Computed values

Within r²SCAN with the coupling to phonons, NaLiC12 in Pmmm, orthorhombic (spin-orbit: if heavy) is found to have a r2SCAN electronic specific heat coefficient γ, including any spin-orbit correction of 8.81 mJ/(mol K²).

β-mercury(II) sulfide in F-43m, cubic was studied in HSE06 with spin-orbit coupling, where its E_inv (HSE06, negative for inverted bands) equals 0.32 eV.